{"formula": "SiO2 (amorphous, surface OH: 4.1 nm⁻²)", "case": "band of the skeletal bend at N bonded to two C and Hf (mixed with the skeletal bend at Hf bonded to N and four O; one mode per cell) at the reacting site after the step O-H* + (O)2Hf(NEtMe)2* → (O)3Hf(NEtMe)* + HNEtMe (earlier: Hf(NEtMe)4 binds at O-H and loses NEtMe as HNEtMe, then the grafted group loses NEtMe as HNEtMe to another O-H), computational cell 1.5 nm² in area", "xc": "rev-vdW-DF2", "remark": "not checked against measurements; one small patch, and a learned potential made the glass; the product may have lower forms", "infrared intensity I_⊥ (per cell, field perpendicular to the surface plane) [km/mol]": 1.1}
{"formula": "otherwise hydrogen-terminated Si(110) surface", "case": "band of the Si-H stretch of SiH bonded to Ge and two Si (one mode per cell) at the reacting site after the step PH3(g) → PH2* + H* (at two bonded surface atoms (bare Ge and bare Ge)), computational cell 1.3 nm² in area", "xc": "rev-vdW-DF2", "remark": "not checked against measurements; the product may have lower forms", "infrared intensity I_⊥ (per cell, field perpendicular to the surface plane) [km/mol]": 6.3}
{"formula": "InGaZnO4 (amorphous, surface OH: 6.9 nm⁻²)", "case": "band of the O-H stretch of weakly hydrogen-bonded OH bonded to Ga and In (one mode per cell) at the reacting site after the step O-H* + SiH3(NiPr2) → O-SiH3* + HNiPr2, computational cell 1.2 nm² in area", "xc": "r²SCAN+rVV10", "remark": "not checked against measurements; one small patch, and a learned potential made the glass; the product may have lower forms", "infrared intensity I_⊥ (per cell, field perpendicular to the surface plane) [km/mol]": 43}
{"formula": "hydroxylated α-Al2O3(0001), with 15.3 bridging OH per nm²", "case": "band of the symmetric C-H stretch of CH3 bonded to Al (5 modes per cell) at the reacting site after the step O-SiMe3* + Al2Me6 → O-Al2Me5* + SiMe4 (earlier: SiMe3(NMe2) binds at O-H and loses NMe2 as HNMe2), 1.4 nm² cell", "xc": "GGA-PBEsol", "remark": "not checked against measurements; the product may have lower forms; rough, from few k-points", "in-plane infrared intensity I_x + I_y per cell [km/mol]": 69}